First-principles data

Compound & Symmetry & Case & Theory & Result \\
\hline
CsMg2Cd2As3 & Pmmm & - & hybrid DFT (HSE06) & calculated minimum direct energy gap 1.346 eV \\
Ag2RhCu & P4mm & - & WC & mean atomic volume 14.7 Å³ per atom \\
CsAsO3 & Pmmn & - & DFT (PBEsol) & highest zone-center phonon frequency of the computed cell 913.2 cm⁻¹ \\
ordered In0.25Ga0.75N & Pm & - & DFT (r2SCAN) & formation energy -0.47 eV atom⁻¹ \\
K2SnSeTe & P2_1/m & - & PET-MAD-S 1.6 (machine-learned potential) & formation energy -0.99 eV atom⁻¹ \\
YZn2Ga2 & I4/mmm & P = 1.5 GPa & SevenNet-l3i5 (machine-learned potential) & lowest zone-center optical phonon frequency (negative if imaginary) 48.55 cm⁻¹ \\
CdZnGeO4 & Imma & at the lattice parameters of CdZnSnO4 & GW (G0W0@r2SCAN) & calculated minimum direct energy gap 1.611 eV \\
YScInN3 & Imm2 & - & PET-OMat-S (machine-learned potential) & compression modulus 161 GPa \\